LDA predicts that the (100) surface of HfNb2Si2 (space group P4/mbm) (6.8 Å film) (remark: doubtful: it includes the strain energy of another functional's geometry) has a specific surface energy of 2.92 J m-2.
PBEsol predicts that PdHg(001) (space group P2_13, cubic) (10.4 Å thick film) has a specific surface energy of 0.91 J m-2.